Task: estimate the SG4 result for the (112̄0) surface plane of ordered Mg₁.₅Zn₁.₅La (No. 160) (film thickness 10.0 Å) (remark: doubtful: it includes the strain energy of another functional's geometry).
Answer: specific surface energy 1.03 J/m2

Q: What does GGA-PBEsol give for the (100) surface plane of B₅As₃Sb₂ (No. 5) (film thickness 7.8 Å)?
A: The specific surface energy is 1.60 J/m2.

Q: What does HISS give for the (010) surface plane of PbO (No. 19) (film thickness 8.2 Å) (remark: doubtful: it includes the strain energy of another functional's geometry)?
A: The specific surface energy is 0.24 J/m2.

Task: estimate the WC result for the (100) surface plane of ZnInScSe₃ (No. 11) (film thickness 14.6 Å) (remark: doubtful: it includes the strain energy of another functional's geometry).
Answer: specific surface energy 0.40 J/m2

Task: estimate the PET-OMAD-S (machine-learned potential) result for the (112̄0) surface plane of ZnPt₂Ge₂ (No. 164) (film thickness 8.6 Å).
Answer: specific surface energy 0.88 J/m2

Task: estimate the SevenNet-l3i5 (machine-learned potential) result for the (100) surface plane of CoRhP (No. 129) (film thickness 8.7 Å).
Answer: specific surface energy 1.78 J/m2

Task: estimate the HSE result for the (010) surface plane of Al₂In₃NP₄ (No. 8) (film thickness 3.9 Å).
Answer: specific surface energy 0.60 J/m2

Q: What does HSE give for the (0001) surface of ScPd2In2 (P-3m1) (5.5 Å film) (remark: doubtful: it includes the strain energy of another functional's geometry)?
A: The specific surface energy is 1.04 J/m2.

Q: What does MACE-MPA-0 (machine-learned potential) give for the (010) surface of LaNi2Al5 (Immm) (10.5 Å film)?
A: The specific surface energy is 1.48 J/m2.

Task: estimate the SCAN result for the (311) surface plane of PtK₂ (No. 225) (film thickness 11.3 Å) (remark: doubtful: it includes the strain energy of another functional's geometry).
Answer: specific surface energy 0.43 J/m2

Task: estimate the DFT-LDA result for the (311) surface plane of L12 Pd₃Ti (film thickness 4.7 Å) (remark: doubtful: it includes the strain energy of another functional's geometry).
Answer: specific surface energy 2.36 J/m2

Task: estimate the HSE12s result for the (112̄0) surface plane of Al₂Y₄La (No. 166) (film thickness 8.0 Å) (remark: doubtful: it includes the strain energy of another functional's geometry).
Answer: specific surface energy 1.06 J/m2